Within DFT-r2SCAN, trigonal SnInAuPd2 (P3m1) is found to have a density of states within about 0.4 eV of the Fermi level of 0.389 states/eV per atom. A neutral Pt monovacancy in tetragonal Al3CuNiPt (P4mm) (periodic cell with 24 atoms) was studied in DFT-PBEsol, where its density of states within about 0.4 eV of the Fermi level equals 0.291 states/eV per atom. trigonal Cu4NaS3O (P3m1) was studied in SCAN, where its density of states within about 0.4 eV of the Fermi level equals 0.283 states/eV per atom. Within PW91, hcp osmium (remark: doubtful) is found to have a density of states within about 0.4 eV of the Fermi level of 0.567 states/eV per atom. Within PW91, a neutral Ti monovacancy (site 1 of 7) in monoclinic ordered Hf0.125Ti0.875Si (Pm) (periodic cell with 32 atoms) is found to have a density of states within about 0.4 eV of the Fermi level of 0.487 states/eV per atom. Within DFT-PBE, a Sn substitutional on vanadium in rhombohedral AlVO3 (R3c) (1/8 substitution) (remark: doubtful) is found to have a density of states within about 0.4 eV of the Fermi level of 0.469 states/eV per atom and a spin polarisation near the Fermi level of 99.99 %. Within WC, a neutral Ge-on-Pd antisite defect (site 5 of 5) in triclinic Pd5PtGeSi2 (P1) (periodic cell with 27 atoms) is found to have a density of states within about 0.4 eV of the Fermi level of 0.253 states/eV per atom. A Pt substitutional on Cu in trigonal Al3Cu2 (P-3m1) (1/12 substitution) was studied in rVV10, where its density of states within about 0.4 eV of the Fermi level equals 0.269 states/eV per atom.